Simulation summary

Q: What does r2SCAN meta-GGA give for RuCo2Ni2Si10 (R3m, no. 160) ((0001) in-plane biaxial strain of -2.4%)?
A: The density of states within about 0.4 eV of the Fermi level is 0.237 states/eV per atom, the energy relative to the unstrained cell is 17.75 meV/atom and the mean in-plane stress, positive in tension is -9.372 GPa.

Task: estimate the DFT (PBEsol) result for FePtNi14 (Amm2, no. 38) ((100) in-plane biaxial strain of -1.5%).
Answer: volume 11 Å³ per atom

Q: What does PET-OMAD-S (machine-learned potential) give for InWN3 (Pmc21, no. 26) ((001) in-plane biaxial strain of +3%)?
A: The volume is 13 Å³ per atom.

Task: estimate the r2SCAN meta-GGA result for Sr3CaS4 (P4/mmm).
Answer: elastic Debye temperature 364.0 K

Task: estimate the DFT (PBEsol) result for Ti5Rh (C2/m, no. 12) (applied [001]–[010] shear of +2.25%).
Answer: density of states within about 0.2 eV of the Fermi level 1.425 states/eV per atom, energy relative to the unstrained cell 1.647 meV/atom and shear stress 1.501 GPa

Q: What does r2SCAN meta-GGA give for PtGeF4 (Pmn21, no. 31)?
A: The volume is 15 Å³ per atom.

Task: estimate the TASK result for zincblende BeSe (F-43m, no. 216).
Answer: mean electron mass 0.34 electron masses

Task: estimate the DFT (PBEsol) result for NaZnCdInS4 (P1, no. 1) (remark: doubtful: it relaxed to a cell whose proportions differ from the given one's by over 8%).
Answer: volume 24 Å³ per atom

Task: estimate the r2SCAN meta-GGA result for In2Ga2BAs5 (R3m, no. 160) ((0001) in-plane biaxial strain of -4.5%).
Answer: volume 22 Å³ per atom

Q: What does r2SCAN meta-GGA give for Sc5Cu4Al (P4/mmm, no. 123)?
A: The lattice constant a is 3.241 Å, the lattice constant c is 16.62 Å, the density is 4.812 g/cm³, the mean distance to the nearest neighbour is 2.807 Å, the shortest distance from Cu to its first shell of neighbours is 2.777 Å and the longest distance from Cu to its first shell of neighbours is 2.828 Å.

Q: What does PBEsol+DMFT give for NiAlGe (F-43m)?
A: The calculated band gap is 0.0 eV.

Task: estimate the MACE-MPA-0 (machine-learned potential) result for CoNi2InSb (P-6m2) (+1.5% uniaxial strain along [1-100]).
Answer: energy relative to the unstrained cell 1.274 meV/atom and uniaxial stress, positive in tension 1.703 GPa

Task: estimate the r2SCAN meta-GGA result for Fe13Ge3 (Pm-3m, no. 221) ((001) in-plane biaxial strain of +0.75%).
Answer: density of states within about 0.4 eV of the Fermi level 0.635 states/eV per atom, spin polarisation near the Fermi level -44.55 % and largest spin moment on one atom 2.885 μB

Task: estimate the r2SCAN+D3(BJ) result for AsSb5 (Cm, no. 8) ((001) in-plane biaxial strain of -1.6%).
Answer: volume 31 Å³ per atom

Task: estimate the MS1 result for AgC4N3 (Ima2) (at 6 GPa) (remark: doubtful).
Answer: hole mass (harmonic mean over directions) 1.652 m_e

Q: What does MACE-MPA-0 (machine-learned potential) give for ZrGe (P63/mmc, no. 194) (remark: doubtful: it relaxed to a cell whose proportions differ from the given one's by over 8%)?
A: The volume is 20 Å³ per atom.